At the r2SCAN meta-GGA level, orthorhombic Mg2GaPN4 [Pmn21] shows a lattice contribution to the thermal conductivity along a at 300 K (Boltzmann transport, r2SCAN functional) of 46.84 W/mK, a κ_lat,b (300 K, BTE, r2SCAN) of 33.10 W/mK, a lattice thermal conductivity κ_L in the c direction at 300 K from the phonon BTE with the r2SCAN functional of 50.43 W/mK, a cutoff MFP giving half of the total lattice thermal conductivity at 300 K by the BTE with the r2SCAN meta-GGA of 218.6 nm, a r2SCAN-BTE orientationally averaged lattice thermal conductivity at 300 K in the isotopically pure limit of 44.89 W/mK and a τ_4ph⁻¹/τ_tot⁻¹ for heat-carrying modes (r2SCAN-BTE, T = 300 K) of 1.9 %.

At the strained cells' stresses (r2SCAN+rVV10) level, wurtzite magnesium telluride shows an input longitudinal modulus for the AMSET calculation of 56 GPa.

At the r2SCAN's bands fitted to HSE06's (with spin-orbit coupling) level, orthorhombic BiScS3 [Pnma] (temperature: 600, bands: hse06, carriers: holes, doping: 19) shows an input bandgap (HSE06+SOC) of 1.80 eV.

According to MPB, on r2SCAN with the gap of HSE06, orthorhombic InGa2AlO6 [Pna21] has a smallest distance between the centers of two waveguides for 450 nm light of 963 nm.

According to r2SCAN meta-GGA, BaLu2O4 [Pnma] has a theoretical band-gap energy of 3.57 eV.

According to r2SCAN meta-GGA, tetragonal V8O [I4/mmm] has a cell volume per atom of 12.5 Å³/atom.

According to AMSET without the carriers' screening of phonons (r2SCAN's bands fitted to HSE06's, with spin-orbit coupling), trigonal MoTeSe [P-3m1] has a thermoelectric power from AMSET for 10¹⁹ holes/cm³ at 300 K of 378 μV K⁻¹, a polar optical phonon scattering rate of holes in the pure crystal at 300 K of 7.9 per ps and a relative contribution of polar optical phonons to hole scattering in the pure crystal at 300 K of 45 %.

According to HSE06 hybrid DFT, monoclinic LiTa3O8 [C2/c] has a theoretical minimum direct band gap of 5.09 eV.

At the Meep, on r2SCAN level, rhombohedral La2Ni3Rh [R-3m] shows a contrast for dense lines and spaces on the mask of 92.3 % and a best focus (BF) difference between two pitches on the photomask of 14.8 nm.

According to r2SCAN meta-GGA, monoclinic BaTe4O9 [C2/c] has a DOS effective mass of electrons m_de of 1.99 m0, a DOS effective mass m_d* for holes of 3.85 m0, a minimum CB to CB+1 separation ΔE_min around the CBM of 0.00 eV, a lightest principal electron mass of 1.68 m0, an effective electron mass m_n* in the direction of largest mass of 2.60 m0 and a splitting between the spin-up and spin-down conduction band minima of 0.00 eV.

According to r2SCANh, of the electrons alone, at long wavelengths, tetragonal BeGeP2 [I-42d] has a birefringence of 0.004 and a RI of 3.015.

At the r2SCAN, with independent particles level, rhombohedral La2Pt3Ge [R-3m] shows an extinction coefficient k of the film at 365 nm of 2.08 and a real part of the film's complex refractive index at 365 nm of 2.44.

At the DFT (PBEsol) level, a (210)-oriented tetragonal Ti5Te4 surface [I4/m] shows a surface energy σ of 0.72 J/m^2.

According to HSE06+D3, YInSe3 [Cmc21] has a formation energy of -1.34 eV per atom.

According to MPB, on r2SCAN with the gap of HSE06, orthorhombic Zn4Si2O7(OH)2·H2O [Imm2] has a smallest distance between the centers of two waveguides for 1550 nm light of 5414 nm.

According to r2SCAN meta-GGA, a (10-12)-oriented hexagonal ScCu3Al2 surface [P63/mmc] has a surface energy σ of 1.70 J/m^2.